Calculated properties

ordered Hf0.5Zr0.5Mn2 [No. 186], FM ordering | PBEsol | heat of formation -0.27 eV per atom
Al4N2PAs [Pm] | PBE | calculated E_gap 0.00 eV
Mo2FeCsO8 [No. 164] | SCAN (remark: doubtful) | hole effective mass (harmonic mean over directions) 2.543 m_0
SnZnN2 [No. 115] | PBE (remark: doubtful) | C44 91.12 GPa | polycrystalline Poisson's ratio ν (Hill average) 0.294 | speed of sound (longitudinal, polycrystalline) 5.893 km/s | polycrystalline shear wave velocity 3.186 km/s | Debye temperature (elastic) 440.1 K
CdSnGe2O7 [C2], -2% uniaxial strain along [100] | r2SCAN | hole effective mass (harmonic mean over directions) 2.259 m_0 | strain energy 2.426 meV atom⁻¹ | uniaxial stress (tension positive) -2.878 GPa
ordered GaP0.25Sb0.75 [No. 25] | r2SCAN | heat of formation -0.26 eV per atom
Cs2AuCl4 [I4/mmm] | PBE | density of states within about 0.2 eV of the Fermi energy 0.373 states/eV per atom
CoNiCu [Cm], -1% uniaxial strain along [010] | MACE-MPA-0 (machine-learned potential) | volume 11.2 Å^3/atom